Calculated properties

NaMn6N9 (P-62m) was studied in DFT (r2SCAN), where its formation energy equals -0.10 eV per atom.
The (1 1 0) surface plane of Ta2NiC2 (I4/mmm) (ISPIN = 1) was studied in DFT (r2SCAN), where its surface energy equals 1.95 J/m².
Within r2SCAN+rVV10, Ga3Br5 (C2/m) is found to have a formation energy of -0.71 eV per atom.
LiCa6Ni3O12 (C2) was studied in DFT (r2SCAN), where its magnetic moment equals 0.05 μB per atom.
MgZn3S4 (R3c) was studied in DFT (r2SCAN), where its density equals 4.13 g/cm³, its energy above competing phases equals 220 meV/atom and its cohesive energy equals 3.18 eV/atom.
Within DFT (r2SCAN), NiPd (P4/nmm) is found to have a largest atomic moment of 0.91 μB, a magnetisation of 0.47 T, a size of the spin polarisation at Fermi level of 53 % and a lead of parallel spins over the best other order of 9 meV per magnetic atom.
Mo2SiO5 (P-62m) was studied in DFT (r2SCAN), where its largest atomic moment equals 0.76 μB, its magnetisation equals 0.00 T and its lead of parallel spins over the best other order equals -15 meV per magnetic atom.
Li3Mg2Ni2RuO8 (Cmm2) (transition: Néel) was studied in HSE06 fit to orders, where its Curie-Weiss temperature by the fit to orders in HSE06 equals -206 K.
The (1 0 0) surface plane of anosovite-type Ta3N5 was studied in DFT (r2SCAN), where its surface energy equals 1.44 J/m².
Within DFT (r2SCAN), Sr2CaH6 (P-62m) (remark: the crystal is unstable) is found to have an energy to give off H2 of 1.94 eV per molecule.
Cu2MnWTe5 (P-42_1m) was studied in r2SCAN+rVV10, where its bulk modulus equals 24 GPa.
Within DFT (r2SCAN), WRe2Fe8Be4Si (P4/mmm) is found to have a formation energy of 0.03 eV per atom.